First-principles data

With BLYP, we obtain for orthorhombic YFeO3 [Pnma] (remark: without LO-TO splitting) a highest Γ-point phonon frequency of 520 cm⁻¹.
Calculations on schafarzikite (FeSb₂O₄) with r2SCAN0 yield a ΔHf of -1.54 eV/atom.
With r2SCAN+D4, we obtain for CrLiGe₂O₆ [P2₁/c, #14] an incompressibility of 113 GPa.
With PBE, we obtain for eitelite Na₂MgC₂O₆ a ΔHf of -1.88 eV/atom.